Calculated properties

Formula; Symmetry; System; Functional; Remark; Result; experimental value
LiIrGa2; Fm-3m; (110) surface, 10.6 Å film; PBEsol; -; surface formation energy 1.15 J/m2; -
L10 NiFe; -; -; PBEsol; -; "near-Fermi-level density of states (DOS, window half-width ≈ 0.2 eV) 0.620 states/eV per atom; Fermi velocity averaged over the Fermi surface 4.524 10⁵ m/s; spin polarization near the Fermi level -31.91 %; largest single-site spin moment (m_max) 2.570 μ_B"; Fe0.5Ni0.5 (alloy, Fm-3m): ordered moment = 2.6 μB (for Fe, neutron diffraction and magnetometry)
MoS₂; -; substitutional P impurity at the S site in a sheet, 1-in-24 replacement; PBEsol; -; largest single-site spin moment (m_max) 0.139 μ_B; -
HgSiN₂; No. 156; (112̄0) surface, t_film = 7.8 Å; r2SCAN; doubtful: it includes the strain energy of another functional's geometry; surface formation energy -0.50 J/m2; -
ordered HgS₀.₅Se₀.₅; No. 156; (112̄0) surface, t_film = 8.5 Å; HSE06; -; calculated minimum direct energy gap 1.671 eV; -
Zn₃SO₂; No. 36; (110) surface, t_film = 5.1 Å; HSE06@PBE; -; E_vac − E_CBM 3.98 eV; -
MoAl5; R-3c; W substituting for Mo, 25% W; rev-vdW-DF2; -; near-Fermi-level density of states (DOS, window half-width ≈ 0.4 eV) 0.250 states/eV per atom; -
ordered CdSe₀.₇₅S₀.₂₅; No. 215; substitutional As impurity at the S site, 1-in-4 replacement; PBE; -; "cell parameter a 6.150 Å; average distance from the dopant site to its 4 nearest neighbors 2.621 Å; volume change per atom 0.718 %"; -
Ca4Cl5F3; P-43m; -; WC; -; V/N 20.5 Å³ per atom; -
HfSn₃Ge₂Si₂O₁₆; No. 1; -; PBEsol; doubtful; direction-averaged hole mass m_h (harmonic mean) 6.364 m_e; -
Ge₂SbGaTe₅; No. 156; substitutional Pb impurity at the Sb site, 1-in-4 replacement; optB88-vdW; -; near-Fermi-level density of states (DOS, window half-width ≈ 0.4 eV) 0.331 states/eV per atom; -
ilmenite-type CoTiO₃; -; -; LDA; -; net magnetization 0.60 μ_B/atom; -
K₃SbO₄; No. 13; -; HSE06@PBE; -; "calculated width of the largest electronic gap close to E_F 3.717 eV; calculated energy gap between occupied and unoccupied states 3.717 eV"; -
ordered Sb₂S₁.₅Te₁.₅; No. 2; neutral Sb vacancy (6-fold site), 30-atom simulation cell; WC; -; calculated energy gap between occupied and unoccupied states 0.000 eV; -
BiSi2NbO8; I-4m2; (100) surface, 10.3 Å film; PBE; -; E_vac − E_CBM 4.77 eV; -
CuAl₃; No. 221; (111) surface, t_film = 4.5 Å; PBEsol; -; work function Φ 4.33 eV; -
orthorhombic WP; -; (100) surface, t_film = 8.6 Å; PBE; -; "mean nearest-neighbor separation 2.450 Å; slab thickness between the outermost nuclei 7.495 Å; minimum atomic pair distance r_min 2.420 Å"; -
rutile TiO₂; No. 136; neutral Ti vacancy, 24-atom simulation cell; PBE0; -; "calculated energy gap between occupied and unoccupied states 2.152 eV; total magnetic moment per cell 4 μ_B; largest single-site spin moment (m_max) 1.005 μ_B"; -
ThAl3; P63/mmc; neutral C interstitial, 24-atom cell, Th-rich; r²SCAN+SOC; doubtful: it includes the strain energy of another functional's geometry; ΔE_f 0.85 eV; -
TaSi₂C₃; No. 156; neutral Si vacancy (site 2 of 4), 48-atom supercell, elemental reference states; rev-vdW-DF2; doubtful: it includes the strain energy of another functional's geometry; ΔE_f 6.07 eV; -
InAl₂As₃; No. 44; (010) surface, t_film = 6.2 Å; SCAN; doubtful: it includes the strain energy of another functional's geometry; surface formation energy 0.88 J/m2; -
TiWN; No. 8; -; PBEsol; -; near-Fermi-level density of states (DOS, window half-width ≈ 0.4 eV) 0.389 states/eV per atom; -
HfSeTe; No. 156; -; PBE+D3(BJ); -; "cell parameter a 3.795 Å; unit-cell parameter c 6.370 Å"; -
GeP; No. 12; sheet, layer number N = 1; revPBE+D3(BJ); doubtful: it includes the strain energy of another functional's geometry; cleaving energy 1.06 J/m2; -